{"compound": "rhombohedral Zn4Zr3Y", "space_group": "R-3m", "method": "r²SCAN", "E_form [eV atom⁻¹]": -0.3}
{"compound": "orthorhombic Cm4NiRh3", "space_group": "Pmm2", "method": "r²SCAN", "formation energy per atom including spin-orbit coupling [eV atom⁻¹]": -0.683, "DOS at the Fermi level (SOC included) [per eV per atom]": 0.46}